Cs4Zn2PbGe (space group Amm2) was studied in r2SCAN, where its average Bader volume per Cs atom equals 43.3 Å^3, its average Bader volume per Zn atom equals 30.9 Å^3, its average Bader volume per Pb atom equals 55.7 Å^3 and its average Bader volume per Ge atom equals 44.6 Å^3.
ZnPdF6 (space group R-3) was studied in r2SCAN, where its average Bader volume per Zn atom equals 8.3 Å^3, its average Bader volume per Pd atom equals 10.3 Å^3 and its average Bader volume per F atom equals 13.0 Å^3.
Ca3Mg2Ag6 (space group Im-3m) was studied in r2SCAN, where its average Bader volume per Ca atom equals 17.7 Å^3, its average Bader volume per Mg atom equals 12.3 Å^3 and its average Bader volume per Ag atom equals 29.2 Å^3.
Within r2SCAN, Sr2NiZn6 (space group P-3m1) is found to have an average Bader volume per Sr atom of 18.7 Å^3, an average Bader volume per Ni atom of 18.7 Å^3 and an average Bader volume per Zn atom of 20.1 Å^3.
Within r2SCAN, ordered SrAg2Sn1.5Ge0.5 (space group P-4m2) is found to have an average Bader volume per Sr atom of 20.7 Å^3, an average Bader volume per Ag atom of 24.2 Å^3, an average Bader volume per Sn atom of 28.1 Å^3 and an average Bader volume per Ge atom of 24.6 Å^3.
MnV3Sb2(PO4)6 (space group P1) was studied in r2SCAN+U, where its average Bader volume per Mn atom equals 10.2 Å^3, its average Bader volume per V atom equals 7.6 Å^3, its average Bader volume per Sb atom equals 20.7 Å^3, its average Bader volume per P atom equals 2.9 Å^3 and its average Bader volume per O atom equals 15.8 Å^3.
ordered Mg2.75Zn2.25Cu (space group Cmmm) was studied in r2SCAN, where its average Bader volume per Mg atom equals 6.4 Å^3, its average Bader volume per Cu atom equals 23.1 Å^3 and its average Bader volume per Zn atom equals 26.3 Å^3.
C2H14F4N2O2V (space group P-1) was studied in r2SCAN+U+rVV10, where its average Bader volume per N atom equals 12.2 Å^3, its average Bader volume per H atom equals 3.8 Å^3, its average Bader volume per V atom equals 7.1 Å^3, its average Bader volume per C atom equals 9.4 Å^3, its average Bader volume per O atom equals 16.4 Å^3 and its average Bader volume per F atom equals 14.3 Å^3.
TlAgThBr6 (space group P-31c) was studied in r2SCAN+rVV10, where its average Bader volume per Tl atom equals 32.5 Å^3, its average Bader volume per Ag atom equals 20.1 Å^3, its average Bader volume per Th atom equals 21.4 Å^3 and its average Bader volume per Br atom equals 40.2 Å^3.
Within r2SCAN+U, MnGaRhO6 (space group P4_2nm) is found to have an average Bader volume per Mn atom of 6.7 Å^3, an average Bader volume per Ga atom of 6.7 Å^3, an average Bader volume per Rh atom of 10.2 Å^3 and an average Bader volume per O atom of 10.9 Å^3.
Within r2SCAN, Sc4Rh2Cu (space group R-3m) is found to have an average Bader volume per Sc atom of 11.9 Å^3, an average Bader volume per Rh atom of 31.9 Å^3 and an average Bader volume per Cu atom of 19.0 Å^3.
Within r2SCAN, SrLaPd2P2 (space group P6_3/mmc) is found to have an average Bader volume per Sr atom of 18.4 Å^3, an average Bader volume per La atom of 20.9 Å^3, an average Bader volume per Pd atom of 22.0 Å^3 and an average Bader volume per P atom of 23.2 Å^3.
Within r2SCAN+rVV10, RbBaNbSe4 (space group P2_1/m) is found to have an average Bader volume per Rb atom of 29.2 Å^3, an average Bader volume per Ba atom of 27.9 Å^3, an average Bader volume per Nb atom of 15.6 Å^3 and an average Bader volume per Se atom of 40.6 Å^3.
Within r2SCAN+rVV10, RaThAs2 (space group R-3m) is found to have an average Bader volume per Ra atom of 32.7 Å^3, an average Bader volume per Th atom of 24.0 Å^3 and an average Bader volume per As atom of 37.5 Å^3.
La3TiBi5 (space group P6_3/mcm) was studied in r2SCAN+rVV10, where its average Bader volume per La atom equals 23.9 Å^3, its average Bader volume per Ti atom equals 13.1 Å^3 and its average Bader volume per Bi atom equals 36.2 Å^3.
MgCo2B2 (space group Fddd) was studied in r2SCAN, where its average Bader volume per Mg atom equals 5.8 Å^3, its average Bader volume per Co atom equals 13.3 Å^3 and its average Bader volume per B atom equals 10.7 Å^3.
ordered LaMg0.5Zn1.5Cu2 (space group P-4m2) was studied in r2SCAN, where its average Bader volume per La atom equals 23.1 Å^3, its average Bader volume per Mg atom equals 7.5 Å^3, its average Bader volume per Cu atom equals 20.0 Å^3 and its average Bader volume per Zn atom equals 18.3 Å^3.
Within r2SCAN+rVV10, Tl3LaY2Se6 (space group C2/m) is found to have an average Bader volume per Tl atom of 31.1 Å^3, an average Bader volume per La atom of 21.9 Å^3, an average Bader volume per Y atom of 15.4 Å^3 and an average Bader volume per Se atom of 34.9 Å^3.
Within r2SCAN, Rb2TeOF4 (space group Cmcm) is found to have an average Bader volume per Rb atom of 25.7 Å^3, an average Bader volume per Te atom of 18.4 Å^3, an average Bader volume per O atom of 18.2 Å^3 and an average Bader volume per F atom of 16.4 Å^3.
K2VF5 (space group Immm) was studied in r2SCAN+U, where its average Bader volume per K atom equals 20.0 Å^3, its average Bader volume per V atom equals 7.8 Å^3 and its average Bader volume per F atom equals 16.2 Å^3.
Na3Y2AcTe6 (space group C2/m) was studied in r2SCAN+rVV10, where its average Bader volume per Na atom equals 10.3 Å^3, its average Bader volume per Y atom equals 16.7 Å^3, its average Bader volume per Ac atom equals 26.7 Å^3 and its average Bader volume per Te atom equals 50.6 Å^3.
Within r2SCAN, MgGa5 (space group C2/m) is found to have an average Bader volume per Mg atom of 6.5 Å^3 and an average Bader volume per Ga atom of 20.5 Å^3.
ScZr5Au6 (space group Cm) was studied in r2SCAN, where its average Bader volume per Sc atom equals 10.2 Å^3, its average Bader volume per Zr atom equals 15.3 Å^3 and its average Bader volume per Au atom equals 25.1 Å^3.
Within r2SCAN+rVV10, Rb3Y3PuTe8 (space group R-3m) is found to have an average Bader volume per Rb atom of 30.2 Å^3, an average Bader volume per Y atom of 16.5 Å^3, an average Bader volume per Pu atom of 22.3 Å^3 and an average Bader volume per Te atom of 50.4 Å^3.